Formula  Space group  Theory  Formation energy [eV/atom]
rhodium diarsenide  P-1  r2SCAN+D4  -0.25